First-principles data

| Formula | Symmetry | Case | Method | Remark | Result |
|---|---|---|---|---|---|
| La2Cu3Al | P63/mmc | - | DFT (PBEsol) | - | C33 156.6 GPa; C44 38.02 GPa; Poisson's ratio ν_H in the Hill approximation 0.282; v_L (polycrystal) 4.207 km s⁻¹; shear sound speed (polycrystalline) 2.318 km s⁻¹; Debye temperature Θ_D from the average sound velocity 290.2 K |
| L12 Ni3Sn | Pm-3m | Zr substituting for Ni, 1 in 24 | mBEEF | doubtful: it includes the strain energy of another functional's geometry | substitution energy E_sub 0.23 eV |
| YScMn2CSi2 | Cm | - | HSE06 hybrid DFT | - | mean density of states in a window of roughly ±0.4 eV centred on E_F 0.438 states/eV per atom; near-E_F spin polarization 13.18 %; largest local magnetic moment (spin contribution) 2.683 Bohr magnetons |
| AlB3N4 | P-43m | - | N12 | - | theoretical largest energy gap near the Fermi level 3.864 eV; theoretical occupied-unoccupied gap 3.864 eV |
| BaIr2 | P4332 | (001) surface, 10.0 Å film | HSE06 hybrid DFT | - | mean density of states in a window of roughly ±0.2 eV centred on E_F 0.402 states/eV per atom |
| Ag4Bi3SbO4S4 | I4mm | - | r2SCAN+D3(BJ) | - | reciprocal of the direction-averaged inverse hole effective mass 0.507 mₑ |
| MgRuCoGe | F-43m | (110) face, 10.4 Å thick film | HSE06 hybrid DFT | doubtful: it includes the strain energy of another functional's geometry | specific surface energy 1.86 J/m² |
| CrNiN2 | I-42d | - | DFT-LDA | - | mean density of states in a window of roughly ±0.2 eV centred on E_F 0.592 states/eV per atom; near-E_F spin polarization 11.86 %; largest local magnetic moment (spin contribution) 0.277 Bohr magnetons |
| Co2PtNi | I4/mmm | - | r2SCAN+rVV10 | - | theoretical VBM–CBM gap 0.00 eV |
| La2Pd6B | P-3m1 | neutral Pd-on-La antisite, 27-atom host supercell | MS0 | - | mean density of states in a window of roughly ±0.4 eV centred on E_F 0.329 states/eV per atom |
| La6BiSbO6 | Cm | - | DFT (PBEsol) | - | average volume per atom 21.7 A^3/atom |
| KLaSSe | R3m | (11-20) surface, 6.5 Å film | r2SCAN meta-GGA | - | specific surface energy 0.73 J/m² |